Calculated properties

MACE-MPA-0 (machine-learned potential) predicts that NbZr2HfO8 (I4/mmm) has a formation energy of -3.2 eV/atom.
PBEsol predicts that Au4Cu2Li3 (C2/m) has a formation energy of -0.3 eV/atom.
r²SCAN gives Ga2InPd2RuMg3 (Amm2) a formation energy of -0.4 eV/atom.
PBEsol predicts that Sn3MgSr2 (Cm) has a formation energy of -0.5 eV/atom.
SevenNet-0 (machine-learned potential) gives Cd4BaGeSi2 (P4/mmm) a formation energy of -0.2 eV/atom.
PBEsol gives PtCrF6 (P-1) a formation energy of -1.8 eV/atom.
SevenNet-l3i5 (machine-learned potential) predicts that ZnNi3Hf4 (P4/mmm) has a formation energy of -0.4 eV/atom.
MACE-MPA-0 (machine-learned potential) gives Hf2FeSi (Cmcm) a formation energy of -0.6 eV/atom.
HSE06 predicts that In2AsAl2P5 (I-4m2) (remark: doubtful: it includes the strain energy of another functional's geometry) has a formation energy of -0.3 eV/atom.
SCAN+rVV10 predicts that In3P2As (P-4m2) (P-4m2 ordering, 22% unlike pairs) (remark: doubtful: it includes the strain energy of another functional's geometry) has a formation energy of -0.3 eV/atom.
LDA gives PtSn2VSe8 (P3m1) (remark: doubtful: it includes the strain energy of another functional's geometry) a formation energy of -0.4 eV/atom.
BEEF-vdW gives MoCuSe4 (P-1) a formation energy of -0.2 eV/atom.
WC gives CdCa2Sb2 (Cmc2_1) a formation energy of -0.9 eV/atom.
r²SCAN predicts that Cd2HgSe3 (I4/mmm) has a formation energy of -0.5 eV/atom.
PET-MAD-S 1.6 (machine-learned potential) predicts that WNbTaS6 (Cm) (remark: doubtful: it includes the strain energy of another functional's geometry) has a formation energy of -1.1 eV/atom.
HSE06 gives InAuMg2S4 (I-42m) a formation energy of -1.0 eV/atom.
r2SCAN+D3(BJ) predicts that In2ScTe4 (R-3m) has a formation energy of -0.7 eV/atom.
MACE-MPA-0+D3(BJ) (machine-learned potential) predicts that GeIBr2 (C2/m) has a formation energy of -0.8 eV/atom.
OFR2 gives Fe3GeTe2 (P6_3/mmc) (remark: doubtful: it includes the strain energy of another functional's geometry) a formation energy of -0.1 eV/atom.
SevenNet-l3i5 (machine-learned potential) gives NiCd6 (R-3) a formation energy of 0.0 eV/atom.
PBEsol predicts that Al3CoPt2 (P4/mmm) has a formation energy of -0.8 eV/atom.
LDA gives ordered Mg0.5Cd0.5Y3Al2 (P4/mmm) (remark: doubtful: it includes the strain energy of another functional's geometry) a formation energy of -0.4 eV/atom.
r²SCAN predicts that Ga2Rh4CrCd (P4/mmm) has a formation energy of -0.5 eV/atom.
rev-vdW-DF2 predicts that V2TiS6 (P-31m) has a formation energy of -1.2 eV/atom.
PET-OMat-S (machine-learned potential) gives CoHf2 (I4/mcm) a formation energy of -0.3 eV/atom.
BEEF-vdW predicts that Sn2Sc6N (P-3m1) has a formation energy of -0.8 eV/atom.
PBEsol gives Li3BiO4 (I-42m) a formation energy of -1.6 eV/atom.
PET-OMat-S (machine-learned potential) predicts that Ni4AuSr (P-6m2) has a formation energy of -0.1 eV/atom.
HSE06 predicts that Y4N2STeSe (P-1) (P-1 ordering, 60% unlike pairs) has a formation energy of -2.0 eV/atom.
SevenNet-0 (machine-learned potential) gives Ga4Au2Sc3 (C2/m) a formation energy of -0.7 eV/atom.
PBEsol gives Ni6Pt5PdRu2Mn2 (Fmm2) a formation energy of -0.1 eV/atom.
HSE06 gives CoCaS2O8 (C2/m) a formation energy of -2.0 eV/atom.